| crystal | symmetry | case | theory | remark | nuclear quadrupole coupling constant of ⁴⁵Sc [MHz] |
|---|---|---|---|---|---|
| monoclinic hafnia | P2_1/c | Sc_Hf-Zr_Hf associate, charge +1, spin 1, about C1 symmetry, nucleus: Sc with 7 O at 2.11 to 2.21 Å, part of the defect, 2.16 Å from the atom with the most spin | r2SCAN on HSE06 geometries | not checked against measurements; the sign means little, as η is near 1 | 8.54 |
| wurtzite aluminum nitride | P6_3mc | B_Al-Sc_Al associate, charge +1, spin 1/2, about Cs symmetry, nucleus: Sc with 4 N at 2.03 to 2.12 Å, part of the defect, 3.01 Å from the atom with the most spin | PBEsol on HSE06 geometries | not checked against measurements | -10.8 |